DFT results

When FeRh3Ni3 (I4mm) is calculated with DFT-PBEsol, the density of states within about 0.2 eV of the Fermi level is 1.542 states/eV per atom, the spin polarisation near the Fermi level is -13.02 % and the largest spin moment on one atom is 2.559 μB.
When YGe3 (Cmcm) (P = 2 GPa) is calculated with r2SCAN+SOC, the density of states within about 0.2 eV of the Fermi level is 0.283 states/eV per atom.
When CSi4 (I4_1/amd) is calculated with TASK, the density of states within about 0.2 eV of the Fermi level is 0.067 states/eV per atom.
When Sc3Cd2In (P4/mmm) (+1.2% (100) biaxial strain) is calculated with DFT-r2SCAN, the density of states within about 0.2 eV of the Fermi level is 0.850 states/eV per atom, the energy relative to the unstrained cell is 1.224 meV/atom and the mean in-plane stress, positive in tension is 0.815 GPa.
When SrAu4Sb4 (I4/m) is calculated with DFT-PBEsol (remark: doubtful: the cell's symmetry or starting geometry may have kept it from a lower structure), the density of states within about 0.2 eV of the Fermi level is 0.323 states/eV per atom.
We ran DFT-r2SCAN on TaTi3P4 (C2) (at 12 GPa) and found that its density of states within about 0.2 eV of the Fermi level is 0.821 states/eV per atom.
We ran rev-vdW-DF2 on Al3Se4 (R-3m) and found that its density of states within about 0.2 eV of the Fermi level is 0.183 states/eV per atom.
When K2TiN2 (P-3m1) is calculated with DFT (LDA), the density of states within about 0.2 eV of the Fermi level is 0.412 states/eV per atom, the shear modulus (Hill average) is 16.64 GPa, the Young's modulus (Hill average) is 43.96 GPa, the elastic constant C11 is 161.8 GPa, the elastic constant C12 is 45.99 GPa and the elastic constant C13 is 4.30 GPa.
We ran DFT-r2SCAN on MoRh2Pt (Pmm2) (+0.75% axial strain in the [010] direction) and found that its density of states within about 0.2 eV of the Fermi level is 1.029 states/eV per atom, its mean Fermi velocity is 3.648 10⁵ m/s, its energy relative to the unstrained cell is 0.979 meV/atom and its uniaxial stress, positive in tension is 2.793 GPa.
When tantalum(IV) selenide (TaSe2) (R-3m) (+0.8% (0001) biaxial strain) is calculated with rev-vdW-DF2, the density of states within about 0.2 eV of the Fermi level is 0.564 states/eV per atom, the mean Fermi velocity is 4.788 10⁵ m/s, the energy relative to the unstrained cell is 1.088 meV/atom and the mean in-plane stress, positive in tension is 1.080 GPa.
We ran rev-vdW-DF2 on Ti2Br3ClI2 (Pm) (+3% shear deformation between [001] and [010]) and found that its density of states within about 0.2 eV of the Fermi level is 0.756 states/eV per atom, its energy relative to the unstrained cell is 0.555 meV/atom and its shear stress is 0.203 GPa.
We ran DFT-PBEsol on tetragonal dichromium boride (+2% axial strain in the [001] direction) and found that its density of states within about 0.2 eV of the Fermi level is 0.852 states/eV per atom, its energy relative to the unstrained cell is 4.443 meV/atom and its uniaxial stress, positive in tension is 7.915 GPa.
We ran DFT-PBEsol on V7Sn (I4/mmm) and found that its density of states within about 0.2 eV of the Fermi level is 1.304 states/eV per atom, its shear modulus (Hill average) is 57.67 GPa, its Young's modulus (Hill average) is 156.7 GPa, its elastic constant C11 is 258.8 GPa, its elastic constant C12 is 142.9 GPa and its elastic constant C13 is 146.8 GPa.
We ran r2SCAN-L on FeAg2CuO4 (P2/m) and found that its density of states within about 0.2 eV of the Fermi level is 0.517 states/eV per atom, its spin polarisation near the Fermi level is -22.96 % and its largest spin moment on one atom is 1.409 μB.
When SrRuFeP2 (I-4m2) is calculated with SCAN, the density of states within about 0.2 eV of the Fermi level is 0.423 states/eV per atom.
When PuGe (Pnma) (+1% (100) biaxial strain) is calculated with DFT-PBEsol, the density of states within about 0.2 eV of the Fermi level is 3.008 states/eV per atom, the spin polarisation near the Fermi level is 87.63 %, the largest spin moment on one atom is 5.025 μB, the energy relative to the unstrained cell is 1.412 meV/atom and the mean in-plane stress, positive in tension is 0.824 GPa.
We ran DFT (LDA) on PtTe (P63/mmc) and found that its density of states within about 0.2 eV of the Fermi level is 0.560 states/eV per atom and its mean Fermi velocity is 6.571 10⁵ m/s.
When MoPd2Ag (P4/mmm) (P = 16 GPa) is calculated with HSEsol, the density of states within about 0.2 eV of the Fermi level is 0.394 states/eV per atom, the spin polarisation near the Fermi level is 86.15 % and the largest spin moment on one atom is 2.416 μB.
We ran LAK on Ag2CoNiAl4 (P4mm) (same cell size and shape as Ru2CoNiAl4) and found that its density of states within about 0.2 eV of the Fermi level is 0.207 states/eV per atom, its spin polarisation near the Fermi level is 6.57 % and its largest spin moment on one atom is 0.984 μB.
When MgTaCo2 (Fm-3m) is calculated with DFT-PBEsol, the density of states within about 0.2 eV of the Fermi level is 0.596 states/eV per atom, the mean Fermi velocity is 3.189 10⁵ m/s, the spin polarisation near the Fermi level is 44.81 %, the shear modulus (Hill average) is 84.69 GPa, the Young's modulus (Hill average) is 219.8 GPa and the elastic constant C11 is 268.6 GPa.
When FeNiMn2O6 (R3) is calculated with DFT-PBEsol (remark: not the ground state; doubtful: the cell isn't fully relaxed), the density of states within about 0.2 eV of the Fermi level is 0.940 states/eV per atom, the spin polarisation near the Fermi level is -17.18 % and the largest spin moment on one atom is 3.672 μB.
We ran DFT-r2SCAN on Co2Al3Ni3 (Pm) and found that its density of states within about 0.2 eV of the Fermi level is 0.513 states/eV per atom, its spin polarisation near the Fermi level is -26.28 % and its largest spin moment on one atom is 1.318 μB.
We ran DFT-PBEsol on Fr3RbNa2BiAs (P3m1) (same cell size and shape as Cs3RbNa2BiAs) and found that its density of states within about 0.2 eV of the Fermi level is 0.430 states/eV per atom.
When CrMo3C2N2 (P-6m2) is calculated with vdW-DF3-opt2, the density of states within about 0.2 eV of the Fermi level is 0.377 states/eV per atom.
We ran optB88-vdW on manganese disulphide (MnS2) (P6_3mc) (-1.2% (0001) biaxial strain) and found that its density of states within about 0.2 eV of the Fermi level is 0.473 states/eV per atom, its spin polarisation near the Fermi level is -11.15 % and its largest spin moment on one atom is 2.765 μB. Measurements on unstrained MnS2 (Pa-3) find an ordered moment of 5 μB (for Mn, 4.2 K).
We ran DFT-HSE06 on Mg4Au3Al (R-3m) and found that its density of states within about 0.2 eV of the Fermi level is 0.225 states/eV per atom.
When IrCu7 (P4/mmm) (+5.4% shear deformation between [100] and [001]) is calculated with DFT-PBEsol, the density of states within about 0.2 eV of the Fermi level is 0.461 states/eV per atom, the energy relative to the unstrained cell is 10.77 meV/atom and the shear stress is 5.459 GPa.
When NpCuPO (P4/nmm) (uniaxial strain ∥ [001]: +2.4%, transverse dimensions constant) is calculated with PBEsol+SOC, the density of states within about 0.2 eV of the Fermi level is 1.285 states/eV per atom, the largest spin moment on one atom is 2.818 μB and the largest orbital moment on one atom, in size is 2.393 μB.
When Au2Ag2Sn3 (Amm2) (same cell size and shape as Ni2Ag2Sn3) is calculated with DFT-PBEsol, the density of states within about 0.2 eV of the Fermi level is 0.332 states/eV per atom.
When Zn3Cu2O5 (Immm) is calculated with DFT-r2SCAN, the density of states within about 0.2 eV of the Fermi level is 0.219 states/eV per atom.
When BaMgCu2P2 (P-3m1) (+3% (10-10) biaxial strain) is calculated with WC, the density of states within about 0.2 eV of the Fermi level is 0.148 states/eV per atom.
When Pt5InGe (P4/mmm) is calculated with DFT-PBEsol, the density of states within about 0.2 eV of the Fermi level is 0.480 states/eV per atom, the shear modulus (Hill average) is 73.23 GPa, the Young's modulus (Hill average) is 197.6 GPa, the elastic constant C11 is 292.1 GPa, the elastic constant C12 is 198.5 GPa and the elastic constant C13 is 172.9 GPa.